Computed values

| formula | space group | case | theory | remark | result |
|---|---|---|---|---|---|
| NaSnS2 | R-3m | r2SCAN structure | r2SCAN+SOC | the lattice has imaginary phonons at 295 K in one or more functionals | average Fermi velocity 3.93 ×10⁵ m/s |
| an O vacancy holding one H in amorphous In-Ga-Zn oxide (In:Ga:Zn = 2:3:1) | - | charge +1, with H bonded to Ga at 1.61 Å, In at 2.42 Å, and 2.61 Å from the nearest O | DFT (r2SCAN) | a learned potential made the glass; this method's wavenumbers just missed their lab check | highest hydrogen mode frequency, harmonic 1720 cm-1; H Bader charge -0.44 e |
| dissociative electron attachment to gas-phase S(OH)2 forming OH⁻ and S(OH) | - | - | B2GP-PLYP-D3(BJ)//ωB97X-D3(BJ) | not checked against measurements | thermochemical threshold Eth(0 K) 1.30 eV |
| perovskite phase of LaAlO3 | - | stress-free, space group Imma, pseudocubic axes a ≤ b ≤ c | r2SCAN+rVV10 | its symmetry isn't settled | lattice constant a 3.775 Å; unit-cell edge length b 3.784 Å; c-axis lattice constant 3.784 Å; V_cell/Z 54.04 Å^3 |
| polar o-Hf0.5Zr0.5O2 with 3.12% of the cations replaced by Cd and 1.56% of the O sites left vacant as compensation | - | fully relaxed, one Zr16Hf15CdO63 SQS, uniform switching through the tetragonal P4_2/nmc structure | r2SCAN+rVV10 | this method missed its lab check; real films switch at far lower fields | intrinsic coercive field from max. dE/dP along the path, forward switching 11.2 MV/cm; intrinsic Ec from the steepest slope of the path (backward) 10.0 MV/cm |
| the reaction Si3H8* → SiH3SiH2* + SiH3* on Si-terminated CoSi2(111) | - | - | harmonic transition-state theory on rev-vdW-DF2 | this method missed its lab check on barriers; an adsorbed state has a lower form, perhaps behind a barrier | log₁₀ of the forward rate constant kf (s⁻¹) at 200 °C 4.1; log₁₀ of the forward rate constant kf (s⁻¹) at 300 °C 5.4; log₁₀ of the forward rate constant kf (s⁻¹) at 400 °C 6.4 |
| Mo(110)-(2×1)-O (θ = 1/2, 3-fold hollow sites) | - | C atom (in C8H8O2Ru; bonded to O and Ru) of reacted tricarbonyl(1,3-cyclohexadiene)ruthenium (split into C8H8O2Ru (on Mo and O) and CO (on Mo)), at a coverage of 0.89/nm² | r2SCAN ΔSCF on r2SCAN+rVV10 geometries | its lab check passed, but had no case like this; other products may be lower | C 1s core-level binding energy relative to EF (calibrated against one experimental peak) 285.86 eV |
| fluorinated (-111) surface of monoclinic HfO2 with 18.3 fluorine atoms per square nanometer | - | one impact of a neutral 15 eV Ar atom, incident along the normal, aimed at a point 0.1 Å from the highest Hf atom, on a line that passes 0.54 Å from F 1.8 Å above the top and 0.10 Å from Hf at the top, slab at 0 K, depths below the host's highest atom, negative above it | r2SCAN molecular dynamics | one trajectory, not a mean | depth coordinate of the projectile at time 1.3 fs -4.97 Å; depth coordinate of the projectile at time 8.9 fs -4.32 Å; depth coordinate of the projectile at time 16.7 fs -3.67 Å; depth coordinate of the projectile at time 23.8 fs -3.17 Å; depth coordinate of the projectile at time 28 fs -2.95 Å; depth coordinate of the projectile at time 44.1 fs -2.45 Å |